ordered Hf0.5Zr0.5O2 (Pc, no. 7), Sc_Hf–Ti_Hf complex, -1 charge state, polar o-phase, Hf and Zr ordered on alternate (001) planes / r²SCAN (remark: such values missed their lab check, which had only other elements) / initial-state Zr 3d BE shift vs. pristine bulk (one atom, 3.3 Å from defect center): -0.27 eV